According to LAK on r2SCAN geometries, a Zn atom (bonded to 5 O; 3.73 Å from the defect) at an O vacancy (charge 0; the missing O was bonded to 1 In and 2 Ga; nearest metals Ga at 1.7 Å, In at 2.0 Å, Ga at 2.1 Å, Ga at 3.0 Å and Zn at 3.3 Å) in amorphous InGaZnO4 generated with a cooling rate of 270 K/ps (remark: such values missed their lab check; a learned potential made the glass) has a quadrupole coupling C_Q of ⁶⁷Zn of 26.8 MHz. According to HSE06 ΔSCF on r2SCAN+rVV10 geometries, a C atom (in C12H34N4Zr; bonded to 3 H and C; 1.3 Å above the adsorbate-free surface's top heavy atom; one of 3 alike) of reacted Zr(NEtMe)4 (turned into C12H34N4Zr (with H2 from the slab, on O)) on amorphous SiO2 surface with OH at an areal density of 4.1 nm⁻² (coverage 0.69 per nm²) (remark: its lab check passed, but had no case like this; one small patch, and a learned potential made the glass; the surface is metastable, as it has a lower form; other products may be lower) has a core-level C 1s binding energy (from the vacuum level of the adsorbate-free surface, calibrated to one measured line) of 290.66 eV.